DFT results

formula  symmetry  system  method  remark  cell volume per atom [Å³ per atom]
tetragonal Al$_{4}$W  I4/m  biaxial ε$_{∥}$ = -2.4%, (100) plane  GGA-PBE  doubtful: the cells may differ in a second way, such as a distortion that only some of them made, so their differences needn't come from the stated change  15.2